We ran SevenNet-l3i5+D3(BJ) (machine-learned potential) on trigonal Hf3SnS8 in #164 (+3% biaxial strain parallel to (0001)) and found that its energy difference ΔE with respect to the unstrained lattice is 18.53 meV per atom and its mean in-plane normal stress in the tension-positive convention is 4.343 GPa. When cubic double perovskite Ba2YNbO6 (biaxially strained by +1.5% in the (110) plane, cell otherwise fixed) is calculated with DFT-PBEsol, the energy difference ΔE with respect to the unstrained lattice is 7.162 meV per atom and the mean in-plane normal stress in the tension-positive convention is 4.926 GPa. When tetragonal ordered NiZnSb0.5As0.5 in #99 (-1.5% uniaxial strain parallel to [001]) is calculated with DFT-PBEsol (remark: doubtful), the energy difference ΔE with respect to the unstrained lattice is 1.283 meV per atom. When monoclinic ordered PbSe0.125Te0.875 in #12 (-0.8% uniaxial strain parallel to [010]) is calculated with PET-MAD-S 1.6 (machine-learned potential), the energy difference ΔE with respect to the unstrained lattice is 0.235 meV per atom and the uniaxial normal stress (compression negative) is -0.271 GPa. When tetragonal CuMnSb in #119 (+1% uniaxial strain parallel to [001]) is calculated with PET-OMat-S (machine-learned potential), the energy difference ΔE with respect to the unstrained lattice is 0.278 meV per atom and the uniaxial normal stress (compression negative) is 0.459 GPa. When tetragonal MgCu2 in #139 (-1.5% uniaxial strain parallel to [100]) is calculated with PBE+D3(BJ) (remark: doubtful), the energy difference ΔE with respect to the unstrained lattice is -0.668 meV per atom. We ran DFT-PBE on cuprite Cu2O (-1.5% uniaxial strain parallel to [111]) and found that its energy difference ΔE with respect to the unstrained lattice is -0.099 meV per atom and its uniaxial normal stress (compression negative) is 0.058 GPa. When zinc-blende InSb in F-43m (+2% uniaxial strain along [001]) is calculated with PET-OMat-S (machine-learned potential), the energy difference ΔE with respect to the unstrained lattice is 1.271 meV per atom and the uniaxial normal stress (compression negative) is 0.558 GPa. When rutile GeO2 in P42/mnm (+0.5% biaxial strain in the (001) plane) is calculated with PET-OMat-S (machine-learned potential), the energy difference ΔE with respect to the unstrained lattice is 0.456 meV per atom and the mean in-plane normal stress in the tension-positive convention is 1.475 GPa. We ran PET-MAD-S 1.6 (machine-learned potential) on monoclinic Al2SnWO8 in #8 (+1.12% [100]/[010] shear strain) and found that its energy difference ΔE with respect to the unstrained lattice is 0.270 meV per atom and its shear stress σ_s is 0.683 GPa. We ran PET-OMat-S (machine-learned potential) on cubic Cs2NaCoF6 in #225 (-0.5% uniaxial strain parallel to [111]) and found that its energy difference ΔE with respect to the unstrained lattice is 0.079 meV per atom and its uniaxial normal stress (compression negative) is -0.297 GPa. We ran Tersoff (force field) on 33R-SiC in R3m (-0.8% uniaxial strain along [0001]) and found that its energy difference ΔE with respect to the unstrained lattice is 1.135 meV per atom and its uniaxial normal stress (compression negative) is -4.527 GPa. When TiSiC2 in R3m (+1.2% uniaxial strain along [0001]) is calculated with DFT (LDA), the energy difference ΔE with respect to the unstrained lattice is 1.746 meV per atom and the uniaxial normal stress (compression negative) is 4.147 GPa. When a 2D slab of TaMoSe4 (both in-plane lattice constants changed by -1.2%) is calculated with SevenNet-l3i5 (machine-learned potential), the energy difference ΔE with respect to the unstrained lattice is 3.735 meV per atom and the mean in-plane stress (σ_xx + σ_yy)/2 (negative in compression) is -1.515 N/m. We ran DFT (LDA) on tetragonal LiSbO2 in #99 (+1.6% uniaxial strain parallel to [110]) and found that its energy difference ΔE with respect to the unstrained lattice is 2.043 meV per atom and its uniaxial normal stress (compression negative) is 2.870 GPa. We ran PBE+D4 on trigonal ordered Ga0.5Al0.5As0.5Sb0.5 in #156 (biaxially strained by +2% in the (0001) plane, cell otherwise fixed) and found that its energy difference ΔE with respect to the unstrained lattice is 9.147 meV per atom and its mean in-plane normal stress in the tension-positive convention is 2.811 GPa. We ran PET-OMAD-S (machine-learned potential) on tetragonal Al2Au in #140 (+0.75% biaxial strain parallel to (110)) and found that its energy difference ΔE with respect to the unstrained lattice is 0.625 meV per atom and its mean in-plane normal stress in the tension-positive convention is 0.735 GPa. When rhombohedral ordered Mg0.5Zn0.5SnO3 in #146 (+1.5% biaxial strain parallel to (0001)) is calculated with MACE-MPA-0 (machine-learned potential), the energy difference ΔE with respect to the unstrained lattice is 5.326 meV per atom and the mean in-plane normal stress in the tension-positive convention is 4.754 GPa. When rhombohedral ordered Mg0.5Zn0.5O in #166 (-2% uniaxial strain parallel to [0001]) is calculated with DFT-PBEsol, the energy difference ΔE with respect to the unstrained lattice is 3.373 meV per atom and the uniaxial normal stress (compression negative) is -5.428 GPa. We ran GFN1-xTB (tight binding) on trigonal InGaAlP3 in #156 (+1% biaxial strain parallel to (0001)) and found that its energy difference ΔE with respect to the unstrained lattice is 1.877 meV per atom and its mean in-plane normal stress in the tension-positive convention is 1.304 GPa. When trigonal CaBe2As2 in #164 (+1% uniaxial strain parallel to [0001]) is calculated with DFT-r2SCAN, the energy difference ΔE with respect to the unstrained lattice is 0.756 meV per atom and the uniaxial normal stress (compression negative) is 1.412 GPa. When cubic BaSnO3 in #221 (-0.5% uniaxial strain parallel to [001]) is calculated with PBE+SOC, the energy difference ΔE with respect to the unstrained lattice is 0.287 meV per atom and the uniaxial normal stress (compression negative) is -1.125 GPa. When monoclinic ordered MoAs0.75P0.25 in #5 (-0.5% biaxial strain parallel to (100)) is calculated with PET-OMat-S (machine-learned potential), the energy difference ΔE with respect to the unstrained lattice is 1.001 meV per atom and the mean in-plane normal stress in the tension-positive convention is -1.993 GPa. When 2H-WSe2 (-3% uniaxial strain parallel to [0001]) is calculated with PET-OMat-S+D3(BJ) (machine-learned potential), the energy difference ΔE with respect to the unstrained lattice is 3.924 meV per atom and the uniaxial normal stress (compression negative) is -2.275 GPa.